1. MoSi2-type Au2Al (space group #139), (1 1 0) surface, d_slab = 11.7 Å: DFT (PBE) DOS near E_F (about ±0.2 eV) 0.235 states/eV per atom
2. Y2Re2AlSb (space group #38), (0 1 0) surface, d_slab = 4.2 Å: DFT (r2SCAN) DOS near E_F (about ±0.2 eV) 0.748 states/eV per atom
3. Fe5CoNi2 (space group #35), (0 1 0) surface, d_slab = 3.8 Å: DFT (PBEsol) DOS near E_F (about ±0.2 eV) 1.166 states/eV per atom, maximum local spin moment 2.809 μB
4. Ni2Ga3 (space group #164), (0001) surface, d_slab = 4.9 Å: DFT (PBE) DOS near E_F (about ±0.2 eV) 0.568 states/eV per atom
5. HfTaC2 (space group #123), (1 1 0) surface, d_slab = 4.5 Å: DFT (PBEsol) DOS near E_F (about ±0.2 eV) 0.288 states/eV per atom
6. PbSnSe2Te (space group R3m), sheet, 2 layers: optB86b-vdW DOS near E_F (about ±0.2 eV) 0.420 states/eV per atom
7. LiZn, (001)-oriented slab, t ≈ 7 Å, outermost Li atoms replaced with Mg: DFT (LDA) (remark: doubtful) DOS near E_F (about ±0.2 eV) 0.314 states/eV per atom
8. CdSnSb2 (space group #156): DFT (PBEsol) DOS near E_F (about ±0.2 eV) 0.268 states/eV per atom, avg. Fermi velocity v_F 3.569 10⁵ m/s, isotropic shear modulus μ (Hill approximation) 10.92 GPa, aggregate Young's modulus Y (VRH) 30.11 GPa, elastic stiffness coefficient c11 58.69 GPa, elastic stiffness coefficient c12 43.13 GPa
9. niobium metal, (1 1 1) surface, d_slab = 9.4 Å: DFT (PBEsol) DOS near E_F (about ±0.2 eV) 1.366 states/eV per atom
10. CaAu2Cd (space group #225): AM05 DOS near E_F (about ±0.2 eV) 0.373 states/eV per atom, avg. Fermi velocity v_F 9.595 10⁵ m/s
11. 3R-niobium disulphide: DFT (PBEsol) DOS near E_F (about ±0.2 eV) 0.851 states/eV per atom, avg. Fermi velocity v_F 2.559 10⁵ m/s
12. tantalum mononitride, (11-20)-oriented slab, roughly 7 angstroms thick: DFT (PBE) DOS near E_F (about ±0.2 eV) 0.518 states/eV per atom
13. TiSSe (space group P3m1): DFT (LDA) DOS near E_F (about ±0.2 eV) 0.269 states/eV per atom, avg. Fermi velocity v_F 3.707 10⁵ m/s
14. FeB-type HfSi (space group Pnma), (100) surface, 13.8 Å film: DFT (PBE) DOS near E_F (about ±0.2 eV) 0.483 states/eV per atom
15. ordered PdSn0.5Ge0.5 (space group #31), (1 0 0) surface, d_slab = 5.4 Å: DFT (LDA) (remark: doubtful) DOS near E_F (about ±0.2 eV) 0.459 states/eV per atom
16. IrCoGeSi (space group #4), (1 0 0) surface, d_slab = 18.4 Å: r²SCAN+rVV10 DOS near E_F (about ±0.2 eV) 0.512 states/eV per atom
17. rock-salt TiN (space group Fm-3m): DFT (PBE) DOS near E_F (about ±0.2 eV) 0.409 states/eV per atom, avg. Fermi velocity v_F 7.205 10⁵ m/s
18. Hf3SSe2Te3 (space group Cm), sheet, 2 layers: rev-vdW-DF2 DOS near E_F (about ±0.2 eV) 0.219 states/eV per atom
19. CoPt (space group #12): DFT (PBEsol) DOS near E_F (about ±0.2 eV) 1.084 states/eV per atom, avg. Fermi velocity v_F 3.279 10⁵ m/s, near-E_F spin polarization -61.11 %, maximum local spin moment 1.830 μB [experiment: CoPt (CuAuI type, P4/mmm): ordered moment 1.6 μB (for Co, atomically ordered)]
20. rhodium metal, (111)-oriented slab, roughly 9 angstroms thick: DFT (PBE) DOS near E_F (about ±0.2 eV) 1.643 states/eV per atom
21. NbWMoSi6 (space group #42): DFT (r2SCAN) DOS near E_F (about ±0.2 eV) 0.267 states/eV per atom
22. CsCl-type PdAl, (1 1 0) surface, d_slab = 8.7 Å: LDA (VWN) DOS near E_F (about ±0.2 eV) 0.409 states/eV per atom
23. dicopper antimonide, (100)-oriented slab, t ≈ 8 Å, outermost Cu atoms replaced with Ag: DFT (PBE) DOS near E_F (about ±0.2 eV) 0.404 states/eV per atom
24. CrPI (space group #160), free-standing 2D crystal, thickness of 2 layers: DFT (LDA) DOS near E_F (about ±0.2 eV) 0.607 states/eV per atom, near-E_F spin polarization 97.60 %, maximum local spin moment 2.699 μB
25. β-molybdenum monoboride: DFT (r2SCAN) DOS near E_F (about ±0.2 eV) 0.424 states/eV per atom, avg. Fermi velocity v_F 6.075 10⁵ m/s
26. LaPd2Ge2 (space group I4/mmm), (100) surface, 8.8 Å film: DFT (PBE) DOS near E_F (about ±0.2 eV) 0.646 states/eV per atom
27. NiCu2Al4 (space group #160), (11-20) surface, d_slab = 6.9 Å: DFT (PBE) DOS near E_F (about ±0.2 eV) 0.515 states/eV per atom
28. rock-salt cadmium selenide: PW91 (remark: doubtful) DOS near E_F (about ±0.2 eV) 0.189 states/eV per atom
29. PtNiSi2 (space group #31), (1 0 0) surface, d_slab = 5.2 Å: DFT (PBEsol) DOS near E_F (about ±0.2 eV) 0.443 states/eV per atom
30. HfTa2C3 (space group #164): DFT (PBEsol) DOS near E_F (about ±0.2 eV) 0.265 states/eV per atom, isotropic shear modulus μ (Hill approximation) 228.3 GPa, aggregate Young's modulus Y (VRH) 552.9 GPa, elastic stiffness coefficient c11 607.1 GPa, elastic stiffness coefficient c12 151.4 GPa, elastic stiffness coefficient c13 194.7 GPa
31. NaCu4Sb2 (space group #166), (11-20) surface, d_slab = 10.7 Å: DFT (PBE) DOS near E_F (about ±0.2 eV) 0.396 states/eV per atom
32. TiNiGe2 (space group #31), (1 0 0) surface, d_slab = 7.7 Å: DFT (PBEsol) DOS near E_F (about ±0.2 eV) 0.584 states/eV per atom